## strontium orthoborate [R-3c]
r²SCAN results
percent expansion of the a axis for 1% volume expansion: 0.12
percent change in lattice parameter c per 1% change in volume: 0.75

## Ru2As3P [Pm], electrons
r²SCAN+SOC results
remark: The undoped crystal's own electrons and holes change the coefficient by 10 μV/K or more up to 10¹⁹ per cm³ at 600 K and up to 10²⁰ at 900 K, and the second set's often at heavier doping and lower temperature too. Those values, of which some even have their sign reversed, hang on the gap, and on giving electrons and holes the same relaxation time. r2SCAN usually makes a gap too narrow. HSE06 gives these bands a gap of 0.84 eV
Seebeck coefficient α for a doping density of 1e+18/cm³ at 300 K: -531 uV/K
Seebeck coefficient α for a doping density of 1e+19/cm³ at 300 K: -336 uV/K
Seebeck coefficient α for a doping density of 1e+20/cm³ at 300 K: -157 uV/K
Seebeck coefficient α for a doping density of 1e+21/cm³ at 300 K: -44 uV/K